When cubic perovskite cesium germanium triiodide is calculated with r2SCAN meta-GGA, the lattice parameter along the a axis is 5.928 angstrom, the calculated density is 4.673 g cm⁻³ and the mean distance to the closest neighbouring atom is 3.210 angstrom. As measured, it has a = 6.05 Å (cubic perovskite, 573 K).
When antiperovskite Ca3SnO (Pm-3m) (in the unit cell of Ca3PbO) is calculated with DFT (PBEsol), the calculated VBM–CBM gap is 0.0 eV.
We ran PBE+D3(BJ)-ATM on InGaSSe (P3m1) and found that its calculated VBM–CBM gap is 0.5 eV.
When Ce3ZrO8 (C2/m) is calculated with DFT (PBEsol), the atomic volume is 13 Å³/atom.